{"formula": "amorphous ternary oxide containing indium and zinc in a mole ratio of 1 to 5", "case": "O atom (bonded to 4 Zn; 3.81 Å from the defect) at interstitial H (charge -1; as a hydroxyl; nearest metals Zn at 2.3 Å, Zn at 2.3 Å, Zn at 2.6 Å, In at 2.6 Å and In at 2.6 Å)", "xc": "DFT (r2SCAN)", "remark": "not checked against measurements; a learned potential made the glass; metals trap two of the electrons, and in HSE06 such forms are almost never as stable as charge +1; without the cell's charged background, about 0.2 eV higher per unit of positive charge; with the core hole its sign may differ", "O 1s binding energy shift in the initial-state approximation, relative to the O mean in the pristine film [eV]": 0.00, "O 1s BE shift (initial state only, same atom, defective minus pristine) [eV]": 0.36}
{"formula": "gaseous PdCpH", "case": "name: (cyclopentadienyl)hydridopalladium", "xc": "binary-encounter-Bethe (BEB) theory on G0W0 levels//ωB97X-D3(BJ)", "remark": "not checked against measurements", "Maxwellian EII rate coefficient at kT_e = 2 eV [m³/s]": 1.1e-15, "Maxwellian EII rate coefficient at kT_e = 3 eV [m³/s]": 6.5e-15, "Maxwellian EII rate coefficient at kT_e = 5 eV [m³/s]": 3.4e-14, "Maxwellian EII rate coefficient at kT_e = 10 eV [m³/s]": 1.5e-13}
{"formula": "diamond(111) surface, elsewhere covered by H", "case": "reaction CH3* + H* → CH4(g) (recombinative desorption) at two neighbouring top atoms (C-CH3 and C-H), 0.88 nm² cell", "xc": "RPBE//r²SCAN+rVV10", "remark": "not checked against measurements; a structure isn't fully relaxed", "ΔE_rxn to the adsorbed products, prior to product desorption [eV]": 2.48, "gaseous product desorption energy [eV]": -0.04}
{"formula": "interstitial hydrogen near the interface between amorphous Al2O3 and the underlying amorphous Si3N4", "case": "4.0 Å into the amorphous Si3N4 from interface 2, bonded to 1 N at charge +1, bonded to 1 N at charge -1", "xc": "HISS", "remark": "one site in one model; a metastable level in HSE06; the H stays a proton, with its electrons on the stack's own atoms; the same calculation in HSE06 missed its lab check", "0/-1 CTL referenced to the VBM of amorphous Si3N4 [eV]": 1.01}
{"formula": "Be", "sg": "P63/mmc", "case": "in tension along [2-1-10], other stresses relaxed", "xc": "DFT (r2SCAN)", "small-strain Young's modulus [GPa]": 323}
{"formula": "gaseous GaC9H21S3 in the saturated vapor over solid Ga2(C3H7S)6 (C3H7S has SMILES CC(C)[S-])", "case": "molecular crystal, space group P-1, 1 formula unit per primitive cell, hypothetical packing copied from the Al analogue, an ordered model of a disordered crystal", "xc": "PBE0-D4//rev-vdW-DF2", "remark": "the same calculation in rev-vdW-DF2 missed its lab check on differences between like compounds; melting and decomposition are ignored; this method overstates metal-organics' vapor pressures, on average over tenfold", "vapour-phase mole fraction at the temperature where the vapour pressure reaches 1 Torr": 0.026}
{"formula": "tetragonal ZrO2:Y,Mo (P42/nmc, 6.25% Y and 3.12% Mo relative to all cations)", "case": "stress-free, one quasi-random Zr29Y2MoO64 cell", "xc": "r²SCAN+rVV10", "average effective coordination number of O": 3.3, "mean bond length at O sites [Å]": 2.141}
{"formula": "rutile TiO2 supercell of 16 formula units containing 1 titanium vacancy and 4 P substituting for Ti", "case": "lowest arrangement found, stress-free, space group P1, the ideal rutile cell's axes a ≤ b", "xc": "r²SCAN+rVV10", "remark": "not checked against measurements; the rutile cell can't hold a distortion that may lower it; the cell is polar, so this may be a frozen ferroelectric's response; undoped rutile TiO2 comes out much too soft; includes local shifts around the defects", "ionic polarisation (point-charge model, formal valences) [μC cm⁻²]": 26.0}
{"formula": "H-terminated Ge(111) surface, one H atop each top Ge atom, after Cl substitution of 7.2 H nm⁻²", "case": "1.25 nm² cell", "xc": "r²SCAN+rVV10", "q_Ge from Bader analysis before modification, averaged over surface Ge that will bond to 1 added Cl [e]": 0.31, "post-modification mean Bader charge of surface Ge bound to 1 added Cl [e]": 0.52, "mean interatomic distance, prior to modification, along the Ge–Ge back bonds that stay intact, for surface Ge binding 1 added Cl [Å]": 2.438, "d_bb(Ge–Ge), mean over intact back bonds, after modification, surface Ge bonded to 1 added Cl [Å]": 2.435}
{"formula": "fluorinated monoclinic HfO2(-111) surface (18.3 F/nm²)", "case": "O atom (bonded to H and O, and to Hf of the surface; donating an H bond to F) of intact adsorbed H2O2, coverage 0.76 per nm²", "xc": "r²SCAN ΔSCF on r²SCAN+rVV10 geometries", "remark": "not checked against measurements; the surface is metastable, as it has a lower form; a bond of the surface opens; less sure, as electrons probably drifted into a level that the hole pulls down", "O 1s binding energy shift relative to the O atom bonded to H and O in gas-phase H2O2 [eV]": 0.64, "final-state screening contribution to the O 1s XPS shift with respect to O bonded to H and O in gas-phase H2O2 [eV]": -2.11}
{"formula": "alpha-aluminum oxide", "case": "interstitial hydrogen neighboring magnesium substituting for aluminum, net spin 1 μB at charge +1 and 0 μB at charge 0, in a metastable form at charge +1", "xc": "HSE06 + one-dimensional multiphonon theory", "remark": "one charge is never the lowest (negative U); from an extrapolated curve; such values missed their lab check badly, and real capture can be far faster", "direct MPE hole capture cross section at room temperature (initial charge 0) [cm²]": 5e-18, "direct MPE hole capture cross section at 150 K (initial charge 0) [cm²]": 1.5e-18, "direct MPE hole capture cross section at 450 K (initial charge 0) [cm²]": 1.5e-17, "hole capture coefficient C_p at room temperature by direct multiphonon capture, initial charge state 0 [cm³/s]": 4e-11, "local Arrhenius activation energy of the cross-section for capturing a hole at charge 0, near 300 K [eV]": 0.07}
{"formula": "Ta(110) with 7.3 F per nm² on its terrace", "case": "etch step *TaF3 + *F → TaF4(g) (the Ta is an adatom, and takes F from the terrace), 1.23 nm² cell", "xc": "rev-vdW-DF2//r²SCAN+rVV10", "remark": "not checked against measurements; its electronic state is in doubt", "forward activation energy, relative to the initial state (IS) [eV]": 0.31}
{"formula": "amorphous ternary oxide containing indium and zinc in a mole ratio of 1 to 2", "case": "Zn atom (bonded to 4 O; 3.93 Å from the defect) at an O vacancy with two H 4.1 and 4.2 Å away (charge 0; as two H on metals; the missing O was bonded to 4 In; the metals nearest to the vacant site are In at 2.3 Å, In at 2.6 Å, In at 2.6 Å, In at 2.8 Å and Zn at 3.0 Å)", "xc": "HSE06 on r²SCAN geometries", "remark": "such values missed their lab check; a learned potential made the glass", "⁶⁷Zn quadrupolar coupling constant C_Q [MHz]": 23.0}
{"formula": "4H-silicon carbide", "sg": "P6_3mc", "case": "interstitial nitrogen neighboring sulfur substituting for carbon, on the hexagonal site of C, net spin 1 μB at charge 0 and 0 μB at charge -1, in a metastable form at charge -1", "xc": "HSE06 + one-dimensional multiphonon theory", "remark": "one charge is never the lowest (negative U); one charge would lose its carrier to a band; such values missed their lab check badly, and real capture can be far faster", "direct non-radiative multiphonon capture cross-section for electrons at room temperature, defect initially in charge state 0 [cm²]": 3.4e-15, "direct non-radiative multiphonon capture cross-section for electrons at 150 K, defect initially in charge state 0 [cm²]": 2.5e-15, "direct non-radiative multiphonon capture cross-section for electrons at 450 K, defect initially in charge state 0 [cm²]": 4.4e-15, "electron trapping coefficient at room temperature via direct multiphonon emission, trap charge state 0 prior to capture [cm³/s]": 6.7e-08, "apparent activation energy for thermally activated electron capture, from σ_n(T) near 300 K, capture at charge 0 [eV]": 0.02}
{"formula": "m-HfO2(010) with TiN(001) top and bottom electrodes and 7.5 additional O atoms per nm²", "case": "Ti atom (bonded to 4 N at 1.93 to 2.19 Å and 1 C at 2.08 Å; bonded to the added C; 0.3 Å into the electrode from the electrode's outer plane) at C on O's site (1.0 Å outside the electrode's outer plane) in a stack", "xc": "DFT (r2SCAN)", "remark": "one small model of the interface; includes a wider rearrangement of the stack; atoms move off their sites", "q_Bader(Ti) in the ground state [e]": 1.90}
{"formula": "HfZrO4 (HZO)", "sg": "Pc", "case": "carbon substituting for oxygen, on the O site with 2 Hf + 2 Zr neighbours at a mean 2.19 Å, net spin 1 μB at charge +5 and 0 μB at charge +4", "xc": "HISS", "remark": "it has rearranged away from the named sites; one charge is never the lowest (negative U); an unsure charge correction; a lower structure may be missing; such values missed their lab check", "vertical luminescence energy for conduction-band electron capture, initial defect charge +5 [eV]": 2.47, "vertical absorption energy for exciting an electron from the defect at charge +4 to the conduction band [eV]": 5.86}
{"formula": "gaseous Ta(NEt2)3", "case": "name: tris(diethylamido)tantalum", "xc": "G0W0@ωB97X-D3(BJ)//ωB97X-D3(BJ)", "remark": "not checked against measurements", "IE of occupied level 19, numbered from the top with degenerate levels merged [eV]": 18.7, "IE of occupied level 20, numbered from the top with degenerate levels merged [eV]": 20.6, "IE of occupied level 21, numbered from the top with degenerate levels merged [eV]": 22.6, "IE of occupied level 22, numbered from the top with degenerate levels merged [eV]": 24.2, "IE of occupied level 23, numbered from the top with degenerate levels merged [eV]": 27.1}
{"formula": "IrO2 (iridium oxide)", "sg": "P4_2/mnm", "case": "nitrogen interstitial migration, at rest N takes a site of O and pushes that atom out, under 1 bar of N2, as if the solution stayed dilute and no compound formed", "xc": "PBEsol + harmonic transition-state theory on rescaled r²SCAN geometries and vibrations", "remark": "not checked against measurements", "base-10 logarithm of the permeability in atoms per meter per second at 100 °C": -62.8, "base-10 logarithm of the permeability in atoms per meter per second at 400 °C": -26.6, "base-10 logarithm of the permeability in atoms per meter per second at 800 °C": -9.8}
{"formula": "amorphous ternary oxide containing indium and zinc in a mole ratio of 2 to 1", "case": "O atom (bonded to 3 In and 1 Zn; 3.54 Å from the defect) at interstitial H (charge -1; as a hydroxyl; nearest metals Zn at 2.4 Å, Zn at 2.5 Å, In at 2.7 Å, In at 2.8 Å and In at 3.0 Å)", "xc": "DFT (r2SCAN)", "remark": "not checked against measurements; a learned potential made the glass; metals trap two of the electrons, and in HSE06 such forms are almost never as stable as charge +1; includes a lasting rearrangement of the glass; without the cell's charged background, about 0.2 eV higher per unit of positive charge; with the core hole its sign may differ", "O 1s binding energy shift in the initial-state approximation, relative to the O mean in the pristine film [eV]": 0.41, "O 1s BE shift (initial state only, same atom, defective minus pristine) [eV]": -0.06}
{"formula": "clean Pt(111)", "case": "C atom (in CO; bonded to O, and to 3 Pt of the surface; one of 2 alike) of the adsorbed product of the step W(CO)5* → W(CO)4* + CO* (earlier: W(CO)6 dissociates at its bond to CO), coverage 0.94 per nm²", "xc": "r²SCAN on r²SCAN+rVV10 geometries", "remark": "the program warned about the relaxation's electronic state; the product may have lower forms", "ground-state q_Bader(C) [e]": 0.88, "final-state partial charge on C from Bader analysis, including the charge of the core hole [e]": 0.14, "gain in QTAIM electron population of the adsorbate due to the core hole (exaggerates the charge transfer)": 1.19, "full span of initial-state C 1s XPS shifts within the set of like atoms (highest − lowest) [eV]": 0.07}
{"formula": "SiH2I2 adsorbed on Si-terminated NbSi2(10-12) precovered with 13.7 Si per nm²", "case": "1.53 nm² cell", "xc": "rev-vdW-DF2", "remark": "the layer has a lower arrangement that the search missed", "net atoms-in-molecules (AIM) charge of the adsorbate [e]": -0.01, "ΔΦ (after minus before adsorption) [eV]": -0.10, "maximum harmonic vibrational wavenumber of the adsorbate [1/cm]": 2187}
{"formula": "clean InAs(001) β2(2×4)", "case": "reaction Zn(CH3)2(g) → ZnCH3* + CH3* (dissociative adsorption; ZnCH3 goes to the As atom and CH3 to the In atom) at a threefold atom at the trench's edge and the dimer atom that it bears (bare In and bare As), 2.96 nm² cell", "xc": "transition-state theory on HSE06-D3(BJ)//r²SCAN+rVV10", "remark": "r2SCAN+rVV10 missed its lab check on barriers", "log₁₀ of the rate of crossing the barrier from the gas, per free site, in s⁻¹, at p = 1 Torr and T = 550 °C": 4.5, "log₁₀ of the rate of crossing the barrier from the gas, per free site, in s⁻¹, at p = 1 Torr and T = 700 °C": 4.1, "log10[k(400 °C)/s⁻¹], starting from the adsorbed state": 9.2, "log10[k(550 °C)/s⁻¹], starting from the adsorbed state": 9.9, "log10[k(700 °C)/s⁻¹], starting from the adsorbed state": 10.3}
{"formula": "intragranular diffusion of P in bulk Ru", "xc": "RPBE", "remark": "the same calculation in r2SCAN missed its lab check", "energy barrier for migration of the pair formed by P on a Ru site and a Ru vacancy [eV]": 1.18, "migration barrier of the P interstitial or interstitialcy [eV]": 0.95}
{"formula": "single Fe adatom at a close-packed step of Rh(100)", "xc": "DFT (PBEsol)", "total-energy difference, adatom at the base of the step minus adatom on the terrace [eV]": -0.372}